Simulation summary

Formula; Symmetry; System; Theory; Result
Heusler YPd2Sb(111) surface; -; terminated by a half layer of Sb, with Pd beneath; r²SCAN; outer atoms move out from slab middle (Sb) -0.21 Å
Sr2CoScAsO3(001) surface; P4/nmm, No. 129; O-terminated, with Sr beneath; r²SCAN; outer atoms move out from slab middle (O) -0.01 Å
LuCuO2(10-10) surface; P63/mmc, No. 194; CuO2-terminated, with 2 Lu beneath; r²SCAN; "outer atoms move out from slab middle (Cu) -0.14 Å; outer atoms move out from slab middle (O) -0.11 Å"
Ti3O2(10-11) surface; R-3c, No. 167; Ti-terminated, with O, Ti and O beneath; r²SCAN; outer atoms move out from slab middle (Ti) -0.21 Å
MnIr8(100) surface; I4/mmm, No. 139; terminated by a half layer of MnIr2, with 3 Ir beneath; r²SCAN; "outer atoms move out from slab middle (Mn) -0.03 Å; outer atoms move out from slab middle (Ir) -0.19 Å"
Y5Mg4Al; P4/mmm; (101) surface, ending in YMg over YMg and YAl; r²SCAN; "outer atoms move out from slab middle (Mg) 0.17 Å; outer atoms move out from slab middle (Y) -0.30 Å"
ThNi2Si2; I4/mmm; (103) surface, ending in Ni over Si; r²SCAN; outer atoms move out from slab middle (Ni) -0.43 Å
PrCoGa(101) surface; Pnma, No. 62; Pr-terminated, with Ga beneath; r²SCAN; outer atoms move out from slab middle (Pr) -0.06 Å